DFT results

Sc2PBi (P63/mmc), 1.5 GPa by TM -> DOS near EF (about ±0.2 eV) 0.626 states/eV per atom